Simulation summary

| Compound | System | Theory | Remark | Transition-state energy relative to that on the clean surface, both referenced to the gas phase [eV] |
|---|---|---|---|---|
| MoBr4* → MoBr3* + Br* on Mo(110) precovered with 5.3 I/nm² | 1.12 nm² cell | optB88-vdW//rev-vdW-DF2 | the same calculation in rev-vdW-DF2 missed its lab check on clean surfaces' barriers; the barrier may be too high, as the path starts above the reactants' lowest state; the layer rearranges into a higher form than its reference, and a lower one may exist; the barrier may be too low, as DFT didn't follow the whole path; the clean surface's value is doubtful | 4.45 |
| reaction Ru(PhEt)(chd)* → Ru(PhEt)* + chd* on Ru(0001) precovered with 7.5 NH per nm² | 1.59 nm² cell, PhEt: ethylbenzene, chd: 1,3-cyclohexadiene | r²SCAN+rVV10//rev-vdW-DF2 | the same calculation in rev-vdW-DF2 missed its lab check on clean surfaces' barriers; the clean surface's value is doubtful; DFT didn't follow the whole path; it binds differently on the clean surface | 1.49 |